Computed values

AgZn3InS5 (P1), self-trapped hole by DFT (r2SCAN) (remark: no self-trapped carrier was found) => E_ST 0.00 eV
vanadium(V) oxide (V2O5) (Pnma), self-trapped hole by r²SCAN+rVV10 => E_ST 0.51 eV, E_t − E_v 1.80 eV, strain energy of the distorted lattice 1.29 eV
sinoite (disilicon dinitride oxide), self-trapped electron by DFT (r2SCAN) => E_ST 0.17 eV, energy level below the conduction band minimum 3.23 eV, strain energy of the distorted lattice 3.06 eV
Ta7BiO19 (P-6c2), self-trapped electron by DFT (r2SCAN) (remark: the carrier may be free) => E_ST 0.20 eV, energy level below the conduction band minimum 0.56 eV, strain energy of the distorted lattice 0.36 eV
MgCu2O4 (I41/a), self-trapped electron by DFT (r2SCAN) (remark: no self-trapped carrier was found) => E_ST 0.00 eV
sulvanite-type copper tantalum sulfide, self-trapped hole by DFT (r2SCAN) (remark: no self-trapped carrier was found) => E_ST 0.00 eV
VNaO2F2 (P21), self-trapped electron by DFT (r2SCAN) => E_ST 0.77 eV, energy level below the conduction band minimum 1.66 eV, strain energy of the distorted lattice 0.89 eV, activation energy for hopping 0.07 eV
InScY2S6 (R3), self-trapped hole by DFT (r2SCAN) => E_ST 0.15 eV, E_t − E_v 1.06 eV, strain energy of the distorted lattice 0.91 eV